DFT results

[MACE-MPA-0 (machine-learned potential)] Sc2FeSn4Ge2 in I4/mmm: compression modulus = 66 GPa